Calculated properties

r2SCAN ΔSCF on r2SCAN+rVV10 geometries gives a Cl atom (bonded to 3 Cu of the surface; one of 2 alike) of reacted SOCl2 (split into OS (on Cu) and 2 × Cl (on Cu)) on adsorbate-free Cu (111) facet (coverage = 1.14/nm2) (remark: not checked against measurements; other products may be lower) a core-level Cl 2p3/2 binding-energy shift (relative to Cl bonded to S in gaseous SOCl2, after adding the adsorbate-free surface's work function) of -3.33 eV, an initial-state part of the Cl 2p3/2 shift (relative to Cl bonded to S in gaseous SOCl2, after adding the adsorbate-free surface's work function) of -0.55 eV and a final-state (screening) part of the Cl 2p3/2 shift (relative to Cl bonded to S in gaseous SOCl2, after adding the adsorbate-free surface's work function) of -2.78 eV.
DFT-r2SCAN predicts that an In atom (bonded to 4 O and 1 H; to 5 O without the defect; 1.35 Å from the defect) at an O vacancy holding one H (charge -1; as H on metal; the missing O was bonded to 2 In, 1 Ga and 1 Zn; nearest metals In at 1.3 Å, In at 2.1 Å, Ga at 2.3 Å, Zn at 2.7 Å and Ga at 3.4 Å) in melt-quenched amorphous InGaZnO4 (quench rate 3 K/ps) (remark: not checked against measurements; a learned potential made the glass; metals trap two of the electrons, and in HSE06 such forms are almost never as stable as charge +1; without the cell's charged background, about 0.2 eV higher per unit of positive charge; with the core hole its sign may differ) has an initial-state In 1s binding-energy shift (relative to its element's mean in the defect-free film) of 0.18 eV and an initial-state In 1s binding-energy shift (relative to the same atom without the defect) of 0.18 eV.
transition-state theory on rev-vdW-DF2//r2SCAN+rVV10 gives the ligand transfer O* + SO2Cl2 → O-SO2Cl* + Cl*, which hands Cl to a top Zn atom (originally bonded to 3 O) on unmodified (10-10) surface of B4-type (wurtzite) ZnO (1.34 nm² supercell) (remark: not checked against measurements) a log10 of the rate of crossing the barrier in s⁻¹ (from the gas at 1 Torr, per free site, 150 °C) of 2.4, a log10 of the rate of crossing the barrier in s⁻¹ (from the gas at 1 Torr, per free site, 250 °C) of 2.1, a log10 of the rate of crossing the barrier in s⁻¹ (from the gas at 1 Torr, per free site, 350 °C) of 1.9, a log10 of the rate constant of crossing the barrier in s⁻¹ (from the adsorbed state, 150 °C) of 7.8, a log10 of the rate constant of crossing the barrier in s⁻¹ (from the adsorbed state, 250 °C) of 8.7 and a log10 of the rate constant of crossing the barrier in s⁻¹ (from the adsorbed state, 350 °C) of 9.2.
DFT-r2SCAN predicts that polar orthorhombic ZrO2 with both Ge substitution (6.25% of cation sites) and uncompensated O-site vacancies (3.12% of O sites) (zero stress, single Zr30Ge2O62 SQS cell, homogeneous polarization switching with polar and spacer layers interchanged) (remark: the same calculation in r2SCAN+rVV10 missed its lab check; real films switch at far lower fields) has an intrinsic coercive field from the path's steepest slope (forward) of 16.8 MV/cm and an intrinsic coercive field from the path's steepest slope (backward) of 3.7 MV/cm.
HSE06//r2SCAN+rVV10 gives bare anatase TiO2(101) (remark: a thin slab's edges, which may be those of its other face) a valence band maximum relative to the vacuum level of -8.47 eV and a conduction band minimum relative to the vacuum level of -4.59 eV.
rev-vdW-DF2 predicts that Co in place of one Al atom in the top plane of the Al(111) surface (remark: this method missed its lab check on pure metals; a lower magnetic state may have been missed; reference state: a lower magnetic state may have been missed) has a segregation energy (from the like site 4.7 Å deep, negative if this site is favored) of 0.30 eV.
DFT-r2SCAN gives the 14 O atoms (those within 4 Å of the defect) at an O vacancy holding one H (charge +1; as H on metal; the missing O was bonded to 1 In and 3 Zn; nearest metals Zn at 1.9 Å, Zn at 2.0 Å, Zn at 2.2 Å, In at 2.4 Å and Zn at 3.0 Å) in amorphous In-Zn oxide (In:Zn = 1:1) (remark: not checked against measurements; a learned potential made the glass; without the cell's charged background, about 0.2 eV higher per unit of positive charge) a mean initial-state O 1s binding-energy shift (relative to the same atoms without the defect) of 0.15 eV.
binary-encounter-Bethe (BEB) theory on Hartree-Fock orbitals with an ωB97M-V threshold predicts that gaseous GeMe(CF3) (name: methyl(trifluoromethyl)germanium) (remark: not checked against measurements) has a peak total electron-impact ionization cross section of 10.1 Å² and an electron energy at the peak of the ionization cross section of 89 eV.